DFT results

[HSE06] Al₃RuSc₂ (P6₃/mmc): calculated VBM–CBM gap = 0.00 eV
[BLYP] Sn₂PdCo (P-3m1): calculated VBM–CBM gap = 0.00 eV
[HSE06] AgNi₂Mg₄Li₂ (Cm): calculated VBM–CBM gap = 0.00 eV
[HSE06] PbCd3S4 (Cm), (010) surface, 10.5 Å film: calculated VBM–CBM gap = 2.31 eV
[HISS] (010)-oriented IrScY surface (Pnma), 12.7 Å thick film: calculated VBM–CBM gap = 0.00 eV
[HSE06] (110)-oriented W₃Nb₅ surface (P4/mmm), 11.4 Å thick film: calculated VBM–CBM gap = 0.00 eV
[optB86b-vdW] SbTeBr (P3m1): calculated VBM–CBM gap = 0.71 eV
[HISS] (110)-oriented Pd₃RuSc₄ surface (P4/mmm), 11.3 Å thick film: calculated VBM–CBM gap = 0.00 eV